Calculated properties

(110) LiAsSe2 surface (C2/m), film thickness 16.2 Å
functional: PBE+D4
remark: doubtful: it includes the strain energy of another functional's geometry
surface formation energy: 0.28 J/m^2

MgCu2TiO4 (C2/m), (010) surface, 6.1 Å film
functional: MACE-MPA-0 (machine-learned potential)
surface formation energy: 0.75 J/m^2

(110) zinc-blende gallium(III) antimonide surface, film thickness 8.6 Å
functional: LAK
remark: doubtful: it includes the strain energy of another functional's geometry
surface formation energy: 0.53 J/m^2

(11-20) dinickel germanide surface (P63/mmc), film thickness 4.0 Å
functional: DFT (PBEsol)
surface formation energy: 1.61 J/m^2